DFT results

compound  system  method  remark  reaction energy (each species adsorbed separately) [eV]
bond-breaking step CH2CHCHCH2* → CH2CHCCH2* + H* on oxygen-precovered rhodium (211), 5.6 O nm⁻²  slab area 1.07 × 10⁻¹⁴ cm² per cell  RPBE//rev-vdW-DF2  not checked against measurements; the layer rearranges into a higher form than its reference, and a lower one may exist; the search may have missed a lower arrangement of the layer  0.95
reaction AlH2(Me-amd)* → AlH(Me-amd)* + H* on Al/Ru-terminated RuAl(110)  Me-amd: N,N'-dimethylacetamidinate  r2SCAN+rVV10//rev-vdW-DF2  this method puts whole depositions too far uphill; the slab's lower magnetic state isn't used  0.04
reaction Co(acac)2* → Co(CH3C(O)CC(CH3)O)(acac)* + H* on Co/Si-terminated CoSi2(110)  acac: acetylacetonate  rev-vdW-DF2  this method puts whole depositions too far uphill  0.56
reaction CN* → C* + N* on Ir(211) precovered with 3.7 CHC per nm²  slab area 1.09 × 10⁻¹⁴ cm² per cell  rev-vdW-DF2  not checked against measurements; the search may have missed a lower arrangement of the layer  0.58